Computed values

[MACE-MPA-0 (machine-learned potential)] LuCu2O4 in I4_1/a, tetragonal: volume per atom = 10.7 Å^3/atom
[PBEsol] CaTa2O6 in C2/m (remark: doubtful): direction-averaged hole mass mh (harmonic mean) = 1.351 m_0
[r2SCAN+D3(BJ)] BeTe in R-3m, rhombohedral: unit-cell edge length a = 3.943 Å, c-axis lattice parameter = 20.82 Å
[PBEsol] (100) La3Co2Si2N3 surface in I4/mmm, tetragonal, 3.8 Å thick film: computed band gap = 0.00 eV
[MACE-MPA-0 (machine-learned potential)] SrTaNO2 in Pmc21: enthalpy of formation = -2.53 eV atom⁻¹
[optB88-vdW] HfTi2Si2 in P4/mbm, tetragonal: average DOS within approximately ±0.4 eV of the Fermi level = 0.720 states/eV per atom
[LDA] GeSiS3 in P2_1/c, monoclinic: direction-averaged hole mass mh (harmonic mean) = 3.250 m_0
[PBEsol] (010) Ti3Mo5 surface in C2/m, monoclinic, 11.2 Å thick film: average DOS within approximately ±0.2 eV of the Fermi level = 1.096 states/eV per atom
[LDA] (10-10) Pt3Pd2Cu surface in P-3m1, trigonal, 4.7 Å thick film: work function = 5.81 eV
[r2SCAN+rVV10+SOC] Ag2SiTe3 in Cm, monoclinic, Pb_Ag defect, 1/12 substitution (remark: doubtful: it includes the strain energy of another functional's geometry): substitution energy E_sub = 0.59 eV
[r2SCAN] La3CuAl3Si2 in P31m, trigonal, Ga_Si defect, 1/6 substitution: substitution energy E_sub = 0.14 eV
[HSE06] Fe2Si in P-3m1, trigonal, Ga_Si defect, 1/12 substitution: average DOS within approximately ±0.4 eV of the Fermi level = 0.374 states/eV per atom, near-EF spin polarization = -32.47 %, total spin moment per cell = 53.74 μ_B, max. atomic spin moment ms = 2.965 μ_B
[MACE-MPA-0 (machine-learned potential)] MoNi2Si2 in P4/mbm, tetragonal: Voigt–Reuss–Hill shear modulus = 92.75 GPa, isotropic Young's modulus in the Voigt–Reuss–Hill (VRH) scheme = 249.0 GPa, single-crystal elastic constant C11 = 437.0 GPa, single-crystal elastic constant C12 = 188.4 GPa, single-crystal elastic constant C13 = 196.2 GPa, single-crystal elastic constant C33 = 345.1 GPa
[PBEsol] EuAuAs in P63/mmc, (11-20) surface, 8.8 Å film (remark: doubtful): average DOS within approximately ±0.2 eV of the Fermi level = 1.824 states/eV per atom
[GAM] Sn2PtS6, V_Sn⁰ defect in a sheet, supercell size: 27 atoms: E_vac − E_VBM = 5.54 eV
[HSE06] (10-10) Y3PtAu2In3 surface in P-62m, hexagonal, 19.9 Å thick film: work function = 3.49 eV